Q: What does TPSS give for marcasite-type RuTe2 (space group Pnnm)?
A: The computed Eg is 0.37 eV.
As measured, RuTe2 (phase not stated) has a band gap of 0.25 eV.

Q: What does LDA (VWN) give for GaS (space group P63mc, #186)?
A: The computed Eg is 1.30 eV.
Experimentally, GaS (phase not stated) has a band gap of 2.53 eV (single crystal, 298 K, indirect).